cubic boron nitride, C-on-B substitution neighboring H in an interstitial position, charge +1, spin 1/2, about C3v symmetry, nucleus: N with 1 C at 1.44 Å and 3 B at 1.57 to 1.62 Å, 1.44 Å from the atom with the most spin, mean of 3 alike by PBEsol on HSE06 geometries => a_iso(¹⁴N) -2.81 MHz, dipolar hyperfine coupling T of ¹⁴N (A∥ = A_iso + 2T) 2.43 MHz, e²Qq/h (¹⁴N) 2.53 MHz, local spin population from Voronoi analysis 0.030 electrons